DFT results

* CaIn2Pt [Cmcm]: r2SCAN Ca 3d PDOS at EF (states/eV/Ca atom) 0.29, Pt 5d PDOS at EF (states/eV/Pt atom) 0.18, In 5s PDOS at EF (states/eV/In atom) 0.053, In 5p PDOS at EF (states/eV/In atom) 0.43
* AgCa2MgN [P4/mmm]: r2SCAN plasma energy 3.87 eV, rms electron group velocity at EF 5.27 ×10⁵ m/s, ρ0 × λ 19.2 ×10⁻¹⁶ Ω m², min. plasma freq. 3.21 eV, Drude plasma energy (maximum over directions) 4.16 eV, best-axis ρλ 16.7 ×10⁻¹⁶ Ω m²
* CrKP2S6Se [C2]: r2SCAN+rVV10 V/N 23.8 Å3/atom
* Se3YYb [Cmcm]: HSE06 size of the largest magnetic moment inside any ytterbium atomic sphere 0.95 μB
* Li2(OH)At [Pnma]: r2SCAN EFG Vzz (At) 18.9 ×10²¹ V/m², asymmetry parameter η of the At EFG tensor 0.13
* IrRuSn2Sr [P4/nmm]: r2SCAN bulk modulus K 108 GPa
* Cu5Ga3Y2 [Ibam]: r2SCAN volume-normalized absorption cross section of a small nanosphere in water (400–700 nm) 32 μm²/μm³, volume-normalized absorption cross section of a small nanosphere in water (700–1350 nm) 3.1 μm²/μm³
* Heusler Cu2InMn: r2SCAN reflectivity at 450 nm 37 %, reflectivity at 550 nm 33 %, reflectivity at 633 nm 67 %, reflectivity at 650 nm 70 %
* CeCs3Se8Y3 [R-3m]: r2SCAN+rVV10 ΔEf -2.00 eV atom⁻¹
* Al2CaGaZn [I4mm]: r2SCAN volume-normalized absorption cross section of a small nanosphere in water (400–700 nm) 9.2 μm²/μm³, volume-normalized absorption cross section of a small nanosphere in water (700–1350 nm) 5.8 μm²/μm³
* AlCu2La2 [C2/c]: r2SCAN V/N 22.6 Å3/atom
* Al2GeMn3 [Cmmm]: r2SCAN EFG Vzz (Al) -1.32 ×10²¹ V/m², asymmetry parameter η of the Al EFG tensor 0.07, absolute value of the nuclear quadrupole coupling constant of aluminum 4.67 MHz, highest-frequency Al NQR line 1.40 MHz, EFG Vzz (Ge) -2.97 ×10²¹ V/m², asymmetry parameter η of the Ge EFG tensor 0.31
* Se6Sn3Tl2 [C2/m]: r2SCAN+rVV10 bare Drude plasma energy 2.38 eV, minimum unscreened plasma energy over polarizations 2.04 eV, lowest plasmon excitation energy 15.90 eV, percentage of solar radiation absorbed by an opaque slab 64 %, visible light transmission (VLT) through a 10 nm film 44 %, width of the photon-energy range with hyperbolic dispersion 0.00 eV
* Ce3Sn5 [Cmcm]: r2SCAN V/N 28.3 Å3/atom
* Ca2O6TiV [P2_1/c]: r2SCAN+U energy separation between the spin-up and spin-down valence band maxima 1.56 eV, fully spin-polarised energy range at the bottom of the conduction band 0.57 eV
* AlMnS4Sc [Imma]: r2SCAN electron effective mass for density of states calculations 0.54 m₀, electron effective density of states (Nc) at 300 K 9.8e+18 cm⁻³, energy difference from the first conduction band to the next with the same spin 0.40 eV, effective mass (holes) 0.88 m₀, hole density-of-states effective mass 1.4 m₀, effective valence band density of states (300 K) 4.4e+19 cm⁻³